Calculated properties

Compound; System; Method; Remark; Result
aqueous cleavage of the Si-Si bond of SiF-Si at a corner of a ten-atom cage cut from silicon and capped with H, as on a (111) face (a cluster model of silicon) by acid hydrolysis with H3O⁺; 3 added explicit waters, c(etchant) = 1 mol/L, along the associative path; PBE0-D3(BJ)/SMD//B3LYP-D4; "this method missed its lab check; the change with temperature is unreliable; rough, as its top isn't a saddle; a lower path may exist; probably too high, as the hydronium must stay beside the bond"; "log10(k_Eyring/s⁻¹) per bond at 80 °C with 1 mol/L etchant -13.4; log10(k_Eyring/s⁻¹) per bond at 160 °C with 1 mol/L etchant -10.5"
the aqueous cleavage of the Hf-O bond of Hf(OH)3-OY(OH)2(H2O) (a cluster model of doped or mixed HfO2) by HF with H3O⁺; 3 further explicit waters, etchant at 1 mol/L, its parts already together, a path on which the metal first binds the new group; r2SCAN-D4/SMD//B3LYP-D4; "this method missed its lab check; the change with temperature is unreliable; the metal has fewer neighbors than in many solids, so may react far more easily than its film; the metal may hold too few waters; ωB97M-V's barriers on metals are below measured ones; forms with a further bridge, which can be much lower, were left out"; decadic logarithm of the Eyring–Polanyi rate per bond in s⁻¹ at 80 °C with the pre-formed etchant complex at 1 mol dm⁻³ 6.3
the aqueous cleavage of the Si-O bond of SiF-O at a corner of the cube Si8O12, whose other corners bear H (a cluster model of SiO2) by acid hydrolysis with H3O⁺; 3 further explicit waters, etchant at 1 mol/L, associative path; r2SCAN-D4/SMD//B3LYP-D4; "this method missed its lab check; the change with temperature is unreliable; probably too high, as the hydronium must stay beside the bond"; "log10(k_Eyring/s⁻¹) per bond at 80 °C with 1 mol/L etchant -4.0; log10(k_Eyring/s⁻¹) per bond at 160 °C with 1 mol/L etchant -2.8"
HF-induced Ge–F bond rupture in Ge(OH)3-F in aqueous media; 3 added explicit waters, c(etchant) = 1 mol/L, along the associative path; r2SCAN-D4/SMD//B3LYP-D4; "this method missed its lab check; the change with temperature is unreliable"; log10(k_Eyring/s⁻¹) per bond at 80 °C with 1 mol/L etchant 8.7
aqueous scission of the Si-Si bond in Si(OH)F-Si by HF together with H3O⁺ on the edge of a 10-atom silicon cage terminated with H, a cluster model of Si (100); 3 additional explicit water molecules, 1 M preassociated etchant, associative pathway; ωB97M-V/C-PCM//B3LYP-D4; "this method missed its lab check; the change with temperature is unreliable"; decadic logarithm of the Eyring–Polanyi rate per bond in s⁻¹ at 80 °C with the pre-formed etchant complex at 1 mol dm⁻³ -4.2
the aqueous cleavage of the Ge-N bond of GeF3-NH2 (a cluster model of the oxidised surface of a nitride of Ge) by HF2⁻; 3 further explicit waters, etchant at 1 mol/L, associative path; r2SCAN-D4/SMD//B3LYP-D4; "this method missed its lab check; the change with temperature is unreliable; another path, with a much lower barrier, may be taken instead"; log10(k_Eyring/s⁻¹) per bond at 80 °C with 1 mol/L etchant 2.7
the aqueous cleavage of the Y-O bond of Y(OH)2(H2O)-OY(OH)2(H2O) (a cluster model of Y2O3) by F⁻; 3 further explicit waters, etchant at 1 mol/L, a path on which the metal first binds the new group; ωB97M-V/C-PCM//B3LYP-D4; "this method missed its lab check; the change with temperature is unreliable; rough, as its top isn't a saddle; the metal has fewer neighbors than in many solids, so may react far more easily than its film; the metal may hold too few waters; ωB97M-V's barriers on metals are below measured ones; forms with a further bridge, which can be much lower, were left out"; log10(k_Eyring/s⁻¹) per bond at 80 °C with 1 mol/L etchant 8.5
Si-Si bond cleavage in SiH2(SiH3)-SiH3 (a cluster model of silicon) by HF2⁻ in aqueous solution; cluster-continuum, 1 added explicit waters, etchant at 1 M, addition–elimination via an adduct; DLPNO-CCSD(T)/CBS//B3LYP-D4 plus ωB97M-V/SMD solvation; "this method missed its lab check; the change with temperature is unreliable; with so few waters the barrier may be far off"; log10(k_Eyring/s⁻¹) per bond at 80 °C with 1 mol/L etchant -6.5
the aqueous cleavage of the In-N bond of [In(OH)3-NH2]⁻ (a cluster model of InN in an alkali) by HF; 3 further explicit waters, etchant at 1 mol/L, a path on which the metal first binds the new group; ωB97M-V/C-PCM//B3LYP-D4; "this method missed its lab check; the change with temperature is unreliable; the metal has fewer neighbors than in many solids, so may react far more easily than its film; the metal may hold too few waters; ωB97M-V's barriers on metals are below measured ones"; log10(k_Eyring/s⁻¹) per bond at 80 °C with 1 mol/L etchant 7.5
cleavage of the Si–O bond in the Zr silicate model cluster SiF3-OZr(OH)3 by aqueous HF in the presence of H3O⁺; 3 additional explicit water molecules, 1 M preassociated etchant, associative pathway; LC-ωPBE-D3(BJ)/SMD//B3LYP-D4; "this method missed its lab check; the change with temperature is unreliable; the metal has fewer neighbors than in many solids, so may react far more easily than its film; the metal may hold too few waters; forms with a further bridge, which can be much lower, were left out"; decadic logarithm of the Eyring–Polanyi rate per bond in s⁻¹ at 80 °C with the pre-formed etchant complex at 1 mol dm⁻³ 7.0
wet chemical oxidation of the In-Sb bond in InSb (cluster model InCl2(H2O)-SbH2) by aqueous H2O2; 3 additional explicit water molecules, 1 M etchant, stepwise oxidation; ωB97M-V/SMD//B3LYP-D4; "this method missed its lab check; the metal has fewer neighbors than in many solids, so may react far more easily than its film; the metal may hold too few waters; ωB97M-V's barriers on metals are below measured ones"; log10(k_Eyring/s⁻¹) per bond at 25 °C with 1 mol/L etchant -8.2
Ga-As bond oxidation by H2O2 + H3O⁺ (aqueous, Ga(OH)2(H2O)-AsH2 cluster as a model for GaAs); multi-step oxidation pathway, 3 extra explicit waters, 1 mol L⁻¹ pre-associated etchant; LC-ωPBE-D3(BJ)/SMD//B3LYP-D4; "this method missed its lab check; the metal has fewer neighbors than in many solids, so may react far more easily than its film; the metal may hold too few waters; ωB97M-V's barriers on metals are below measured ones"; decadic logarithm of the Eyring–Polanyi rate per bond in s⁻¹ at 25 °C with the pre-formed etchant complex at 1 mol dm⁻³ -9.6
the aqueous cleavage of the Al-N bond of AlF2(H2O)-NHAl(OH)2(H2O) (a cluster model of AlN) by HF; 3 further explicit waters, etchant at 1 mol/L, a path on which the metal first binds the new group; PBE0-D3(BJ)/SMD//B3LYP-D4; "this method missed its lab check; the change with temperature is unreliable; the metal has fewer neighbors than in many solids, so may react far more easily than its film; the metal may hold too few waters; ωB97M-V's barriers on metals are below measured ones; forms with a further bridge, which can be much lower, were left out"; log10(k_Eyring/s⁻¹) per bond at 80 °C with 1 mol/L etchant 7.3
aqueous cleavage of the Si-Si bond of SiH-Si at a corner of a ten-atom cage cut from silicon and capped with H, as on a (111) face (a cluster model of silicon) by acid hydrolysis with H3O⁺; extra explicit H2O: 3, etchant: 1 mol/L, pathway: direct, no adduct; ωB97M-V/C-PCM//B3LYP-D4; "this method missed its lab check; the change with temperature is unreliable; probably too high, as the hydronium must stay beside the bond"; "log10(k_Eyring/s⁻¹) per bond at 80 °C with 1 mol/L etchant -18.9; log10(k_Eyring/s⁻¹) per bond at 160 °C with 1 mol/L etchant -14.8"
Si-N bond breaking in silicon nitride (modeled by the cluster Si(NHSiH3)(OH)2-NHSiH3) by an aqueous etchant of HF plus HCl; 3 additional explicit water molecules, 1 M preassociated etchant, associative pathway; PBE0-D3(BJ)/SMD//B3LYP-D4; "this method missed its lab check; the change with temperature is unreliable; ωB97M-V's Si-N barriers are far below those from measured etch rates"; decadic logarithm of the Eyring–Polanyi rate per bond in s⁻¹ at 80 °C with the pre-formed etchant complex at 1 mol dm⁻³ 7.0
aqueous cleavage of the Ge-Si bond of Ge(OH)-Si at a corner of a ten-atom cage cut from silicon and capped with H, as on a (111) face, with Si elsewhere (a cluster model of SiGe) by OH⁻; 3 added explicit waters, c(etchant) = 1 mol/L, along the associative path; r2SCAN-D4/SMD//B3LYP-D4; "this method missed its lab check; the change with temperature is unreliable; ωB97M-V's barriers for Ge and SiGe are far above those from measured etch rates"; log10(k_Eyring/s⁻¹) per bond at 80 °C with 1 mol/L etchant -0.6